1. BiMoSbO6 (Pca2_1): r2SCAN, of the electrons alone, at long wavelengths refractive index 2.358, birefringence magnitude 0.125
2. ZrCl3 (C2/m), temperature: 600, bands: hse06, doping: 20: r2SCAN's bands fitted to HSE06's (with spin-orbit coupling) HSE06+SOC band gap of the bands used (negative for band overlap) 1.18 eV
3. BeP2O6 (C2): r2SCAN+rVV10 (remark: without LO-TO splitting) highest-frequency Γ mode without LO–TO splitting 1284 cm⁻¹
4. Li2MgSi (Fm-3m): r2SCAN magnetic moment 0.00 μ_B/atom
5. half-Heusler ScPtSb (F-43m): HSE06 with spin-orbit coupling bandgap calculated using HSE06 with SOC 0.79 eV, E_inv (HSE06, negative for inverted bands) 1.21 eV, topologically nontrivial band gap calculated with HSE06 0.00 eV
6. VAlB4 (Immm): r2SCAN atomic volume 8.1 Å^3/atom
7. CaHf2S4 (P2/m): r2SCAN ΔHf -1.93 eV/atom
8. Na2(N3)Cl (R-3m): r2SCAN computed energy gap 4.84 eV
9. KPb3SbTe5 (C2/m): r2SCAN+rVV10 atomic volume 34.9 Å^3/atom
10. Ti4Cu3 (P6/mmm): r2SCAN largest local moment 0.23 Bohr magnetons, magnetisation μ0M 0.00 T, modulus of the electron spin polarization P(EF) 0.0 %, FM stabilisation energy against the most favourable competing order -1 meV per magnetic atom
11. LuRh7 (Fm-3m), wavelength: 633, thickness: 10: PBEsol minimum ħω_p over polarizations 6.72 eV, reflectance at 633 nm 80 %, localised surface plasmon Q factor (−ε1/ε2) for 633 nm light 1.16, perceptual lightness L* 90, redness (a*) 1, yellowness (b*) 4
12. NiSi3P4 (I-42m): r2SCAN+rVV10 lowest optical phonon frequency 146 cm⁻¹, max. Gamma-point phonon frequency (incl. LO/TO splitting) 522 cm⁻¹
13. KNbS2 (P6_3/mmc): HSE06 computed energy gap 1.28 eV
14. Sm4O4Se3 (Amm2): r2SCAN ΔHf -3.07 eV/atom
15. ErCd2Ga2 (I4/mmm): r2SCAN atomic volume 20.7 Å^3/atom
16. La3BiO4Br4 (Pmm2): r2SCAN+rVV10 volumetric mass density 6.60 g cm⁻³, E_compound − E_competing phases 2 meV per atom, atomisation energy per atom 5.54 eV/atom